Within PBEsol, a 2D sheet of GST124 (GeSb2Te4) (biaxial strain ε∥ = +1.5%) is found to have an energy relative to the unstrained cell of 3.291 meV/atom and a mean in-plane stress, positive in tension of 1.629 N/m.